Computed values

According to RPBE//rev-vdW-DF2, atomic I adsorbed on Ni/Si-terminated NiSi(010) (axes b < a < c) (remark: the same calculation in rev-vdW-DF2 missed its lab check) has an adsorption energy E_ads (negative = bound) of -2.11 eV and an E_f (vs. HI(g), H2(g)) of -1.07 eV. At the a collision-limit estimate on CCSD(T)//PBE0-D3(BJ) with Lindemann falloff level, the gas-phase reaction NbH3Cp2 → NbH3Cp + Cp (remark: not checked against measurements) shows an upper-limit log10 k (k in s⁻¹) at 300 °C with 100 Pa of N2 as bath gas of -21.9.